GW (G₀W₀@HSE06) run on CsIF6 [R-3, No. 148] finished: calculated smallest valence-to-conduction band gap at the same k-point = 7.411 eV
HSE12 run on stibnite Sb2S3 [Pnma, No. 62] finished: calculated smallest valence-to-conduction band gap at the same k-point = 2.187 eV; vs experiment: smallest direct gap 1.72 eV (single crystal, direct, optical absorption)
HISS run on ordered AlP0.6As0.2Sb0.2 [R3m, No. 160] finished: calculated smallest valence-to-conduction band gap at the same k-point = 1.796 eV
HSE06+D3(BJ) run on AuGaTe2 [P1, No. 1], +1% biaxial strain in the (001) plane finished: calculated smallest valence-to-conduction band gap at the same k-point = 1.300 eV
evGW@r2SCAN run on K2Cd2OSe2 [C2/m, No. 12], +3% biaxial strain in the (010) plane, other dimensions held finished: calculated smallest valence-to-conduction band gap at the same k-point = 2.746 eV
HSE06 hybrid DFT run on BiTlF6 [R-3, No. 148], -1.2% biaxial strain in the (10-10) plane finished: calculated smallest valence-to-conduction band gap at the same k-point = 4.391 eV
r2SCANh run on stannite CuZn2InS4 [I-42m, No. 121], +2.4% uniaxial strain along [110] finished: calculated smallest valence-to-conduction band gap at the same k-point = 1.857 eV
PBEsol+D3(BJ) run on ordered Ga0.8Al0.2P0.8Sb0.2 [Imm2, No. 44], -2% biaxial strain in the (001) plane finished: calculated smallest valence-to-conduction band gap at the same k-point = 0.681 eV